Simulation summary

rev-vdW-DF2 gives CH3CH(ads) on Ir(100) a shortest adsorbate-to-substrate C–Ir bond distance of 2.10 angstrom, a C-H bond length of the adsorbed species of 1.10 angstrom and a d(C–C) in the adsorbate of 1.50 angstrom.